[r2SCAN] Fe5Ni6Ge [P4/mmm, no. 123]: energy of formation = -0.11 eV per atom